Computed values

In$_5$Pd$_6$Mg [Cmmm] by r2SCAN → ε$_2$ at 3 eV excluding the intraband (Drude) term 8.5, ε$_2$ at 5 eV excluding the intraband (Drude) term 6.5
Au$_3$GeBi [Imma] by r2SCAN → ε$_2$ at 0.5 eV excluding the intraband (Drude) term 43, ε$_2$ at 0.75 eV excluding the intraband (Drude) term 39, ε$_2$ at 1 eV excluding the intraband (Drude) term 39, ε$_2$ at 1.25 eV excluding the intraband (Drude) term 38, ε$_2$ at 1.5 eV excluding the intraband (Drude) term 31, ε$_2$ at 2 eV excluding the intraband (Drude) term 22
IrCoV [P6$_3$/mmc] by r2SCAN → ε$_2$ at 0.5 eV excluding the intraband (Drude) term 39, ε$_2$ at 0.75 eV excluding the intraband (Drude) term 33, ε$_2$ at 1 eV excluding the intraband (Drude) term 35, ε$_2$ at 1.25 eV excluding the intraband (Drude) term 45, ε$_2$ at 1.5 eV excluding the intraband (Drude) term 48, ε$_2$ at 2 eV excluding the intraband (Drude) term 45
Ni$_4$YGe$_2$ [P4$_2$/mnm] by r2SCAN → ε$_2$ at 0.5 eV excluding the intraband (Drude) term 77, ε$_2$ at 0.75 eV excluding the intraband (Drude) term 60, ε$_2$ at 1 eV excluding the intraband (Drude) term 38, ε$_2$ at 1.25 eV excluding the intraband (Drude) term 33, ε$_2$ at 1.5 eV excluding the intraband (Drude) term 23, ε$_2$ at 2 eV excluding the intraband (Drude) term 18
HfRh6In5 [Cmmm] by r2SCAN → ε$_2$ at 0.5 eV excluding the intraband (Drude) term 33, ε$_2$ at 0.75 eV excluding the intraband (Drude) term 22, ε$_2$ at 1 eV excluding the intraband (Drude) term 27, ε$_2$ at 1.25 eV excluding the intraband (Drude) term 23, ε$_2$ at 1.5 eV excluding the intraband (Drude) term 18, ε$_2$ at 2 eV excluding the intraband (Drude) term 17
SnZr [Pnma] by r2SCAN → ε$_2$ at 3 eV excluding the intraband (Drude) term 13, ε$_2$ at 5 eV excluding the intraband (Drude) term 14
Sn$_2$Ni$_4$Sc$_3$ [P$\bar{3}$m1] by r2SCAN → ε$_2$ at 0.5 eV excluding the intraband (Drude) term 45, ε$_2$ at 0.75 eV excluding the intraband (Drude) term 37, ε$_2$ at 1 eV excluding the intraband (Drude) term 26, ε$_2$ at 1.25 eV excluding the intraband (Drude) term 30, ε$_2$ at 1.5 eV excluding the intraband (Drude) term 23, ε$_2$ at 2 eV excluding the intraband (Drude) term 16
Au$_2$Na$_6$O [Fm$\bar{3}$m] by r2SCAN → ε$_2$ at 0.5 eV excluding the intraband (Drude) term 2.4, ε$_2$ at 0.75 eV excluding the intraband (Drude) term 21, ε$_2$ at 1 eV excluding the intraband (Drude) term 27, ε$_2$ at 1.25 eV excluding the intraband (Drude) term 9.7, ε$_2$ at 1.5 eV excluding the intraband (Drude) term 5.8, ε$_2$ at 2 eV excluding the intraband (Drude) term 2.1
Ru$_4$V$_3$Ge [Pmmm] by r2SCAN → ε$_2$ at 0.5 eV excluding the intraband (Drude) term 60, ε$_2$ at 0.75 eV excluding the intraband (Drude) term 36, ε$_2$ at 1 eV excluding the intraband (Drude) term 33, ε$_2$ at 1.25 eV excluding the intraband (Drude) term 30, ε$_2$ at 1.5 eV excluding the intraband (Drude) term 34, ε$_2$ at 2 eV excluding the intraband (Drude) term 35
Y2ZnTe [R-3m] by r²SCAN+rVV10 → ε$_2$ at 3 eV excluding the intraband (Drude) term 8.0, ε$_2$ at 5 eV excluding the intraband (Drude) term 7.2
La2YSnN [P4/mmm] by r²SCAN+rVV10 → ε$_2$ at 3 eV excluding the intraband (Drude) term 12, ε$_2$ at 5 eV excluding the intraband (Drude) term 7.3
Hf$_2$GeSb [R3m] by r2SCAN → ε$_2$ at 0.5 eV excluding the intraband (Drude) term 16, ε$_2$ at 0.75 eV excluding the intraband (Drude) term 10, ε$_2$ at 1 eV excluding the intraband (Drude) term 16, ε$_2$ at 1.25 eV excluding the intraband (Drude) term 19, ε$_2$ at 1.5 eV excluding the intraband (Drude) term 19, ε$_2$ at 2 eV excluding the intraband (Drude) term 17
BiMg$_4$SbN [Cmcm] by r2SCAN → ε$_2$ at 3 eV excluding the intraband (Drude) term 9.5, ε$_2$ at 5 eV excluding the intraband (Drude) term 13
Cu5AuGe2 [I4/mmm] by r2SCAN → ε$_2$ at 0.5 eV excluding the intraband (Drude) term 63, ε$_2$ at 0.75 eV excluding the intraband (Drude) term 36, ε$_2$ at 1 eV excluding the intraband (Drude) term 38, ε$_2$ at 1.25 eV excluding the intraband (Drude) term 23, ε$_2$ at 1.5 eV excluding the intraband (Drude) term 12, ε$_2$ at 2 eV excluding the intraband (Drude) term 5.3
Ta2NbB2 [P4/mbm] by r2SCAN → ε$_2$ at 0.5 eV excluding the intraband (Drude) term 36, ε$_2$ at 0.75 eV excluding the intraband (Drude) term 33, ε$_2$ at 1 eV excluding the intraband (Drude) term 34, ε$_2$ at 1.25 eV excluding the intraband (Drude) term 35, ε$_2$ at 1.5 eV excluding the intraband (Drude) term 28, ε$_2$ at 2 eV excluding the intraband (Drude) term 23
TaTiB$_4$ [I$\bar{4}$m2] by r2SCAN → ε$_2$ at 0.5 eV excluding the intraband (Drude) term 84, ε$_2$ at 0.75 eV excluding the intraband (Drude) term 54, ε$_2$ at 1 eV excluding the intraband (Drude) term 41, ε$_2$ at 1.25 eV excluding the intraband (Drude) term 29, ε$_2$ at 1.5 eV excluding the intraband (Drude) term 20, ε$_2$ at 2 eV excluding the intraband (Drude) term 11